Computed values

HISS run on an N vacancy near the interface of SiO2 on Si3N4, 6.2 Å into the amorphous Si3N4 from interface 2, at a site bonded to 3 Si (remark: one site in one model; the same calculation in HSE06 missed its lab check) finished: transition level above valence band of amorphous Si3N4 (0/-1) = 3.39 eV, transition level above valence band of amorphous Si3N4 (-1/-3) = 3.90 eV